First-principles data

PET-OMat-S (machine-learned potential) run on In8N5As3 (space group Pm) finished: enthalpy of formation = 0.1 eV atom⁻¹
PBEsol run on Ru3Co2 (space group P-3m1) (remark: doubtful: it includes the strain energy of another functional's geometry) finished: enthalpy of formation = 0.6 eV atom⁻¹